Calculated properties

Crystal & Symmetry & Theory & Remark & Result \\
\hline
ordered Na$_2$AgP$_{0.5}$Sb$_{0.5}$ & #38 & PET-OMat-S (machine-learned potential) & - & formation enthalpy -0.35 eV/atom \\
MgYZnGa & #216 & BEEF-vdW & without LO-TO splitting & highest phonon wavenumber at q = 0 (without LO–TO splitting) 207 1/cm \\